Calculated properties

In3Mg2Ca3 (space group Immm, No. 71) | r²SCAN | interband ε2 (0.5 eV) 31 | interband ε2 (0.75 eV) 62 | interband ε2 (1 eV) 36 | interband ε2 (1.25 eV) 28 | interband ε2 (1.5 eV) 28 | interband ε2 (2 eV) 23
Pt2Au (space group P-3m1) | r²SCAN | interband ε2 (0.5 eV) 102 | interband ε2 (0.75 eV) 59 | interband ε2 (1 eV) 41 | interband ε2 (1.25 eV) 35 | interband ε2 (1.5 eV) 27 | interband ε2 (2 eV) 18
InPd2Sc6 (space group Immm, No. 71) | r²SCAN | interband ε2 (0.5 eV) 67 | interband ε2 (0.75 eV) 44 | interband ε2 (1 eV) 39 | interband ε2 (1.25 eV) 33 | interband ε2 (1.5 eV) 27 | interband ε2 (2 eV) 17
Ir4Co5 (space group I4/mmm, No. 139) | r²SCAN | interband ε2 (0.5 eV) 133 | interband ε2 (0.75 eV) 75 | interband ε2 (1 eV) 57 | interband ε2 (1.25 eV) 51 | interband ε2 (1.5 eV) 39 | interband ε2 (2 eV) 30
InIr2La6 (space group C2/m, No. 12) | r²SCAN | interband ε2 (3 eV) 13 | interband ε2 (5 eV) 8.1
Au15Pd (space group P-6m2, No. 187) | r²SCAN | interband ε2 (0.5 eV) 24 | interband ε2 (0.75 eV) 9.1 | interband ε2 (1 eV) 5.5 | interband ε2 (1.25 eV) 5.6 | interband ε2 (1.5 eV) 6.9 | interband ε2 (2 eV) 6.3
GaPdIrHf (space group I-4m2, No. 119) | r²SCAN | interband ε2 (0.5 eV) 35 | interband ε2 (0.75 eV) 40 | interband ε2 (1 eV) 28 | interband ε2 (1.25 eV) 26 | interband ε2 (1.5 eV) 33 | interband ε2 (2 eV) 28
RhFeSr2O6 (space group Fm-3m, No. 225) | r²SCAN+U | interband ε2 (3 eV) 2.7 | interband ε2 (5 eV) 2.2
Ga3IrHf4 (space group Pmm2, No. 25) | r²SCAN | interband ε2 (0.5 eV) 58 | interband ε2 (0.75 eV) 45 | interband ε2 (1 eV) 40 | interband ε2 (1.25 eV) 35 | interband ε2 (1.5 eV) 30 | interband ε2 (2 eV) 18
Al3Fe4Si (space group P4/mmm, No. 123) | r²SCAN | interband ε2 (3 eV) 13 | interband ε2 (5 eV) 7.8
Ru4IrGa5 (space group P4/mmm) | r²SCAN | interband ε2 (0.5 eV) 36 | interband ε2 (0.75 eV) 12 | interband ε2 (1 eV) 6.3 | interband ε2 (1.25 eV) 5.0 | interband ε2 (1.5 eV) 4.5 | interband ε2 (2 eV) 6.3
Sr2Mg3In (space group R-3m) | r²SCAN | interband ε2 (0.5 eV) 83 | interband ε2 (0.75 eV) 55 | interband ε2 (1 eV) 32 | interband ε2 (1.25 eV) 19 | interband ε2 (1.5 eV) 15 | interband ε2 (2 eV) 10
GaZn (space group C2/m, No. 12) | r²SCAN | interband ε2 (3 eV) 11 | interband ε2 (5 eV) 2.1
SnPdLaGe (space group Cmcm, No. 63) | r²SCAN | interband ε2 (0.5 eV) 37 | interband ε2 (0.75 eV) 27 | interband ε2 (1 eV) 24 | interband ε2 (1.25 eV) 18 | interband ε2 (1.5 eV) 18 | interband ε2 (2 eV) 16
Al2Au3NiHf2 (space group P3m1, No. 156) | r²SCAN | interband ε2 (0.5 eV) 40 | interband ε2 (0.75 eV) 20 | interband ε2 (1 eV) 23 | interband ε2 (1.25 eV) 20 | interband ε2 (1.5 eV) 21 | interband ε2 (2 eV) 16
ZrHfB4 (space group Pmmm, No. 47) | r²SCAN | interband ε2 (0.5 eV) 18 | interband ε2 (0.75 eV) 23 | interband ε2 (1 eV) 26 | interband ε2 (1.25 eV) 27 | interband ε2 (1.5 eV) 26 | interband ε2 (2 eV) 21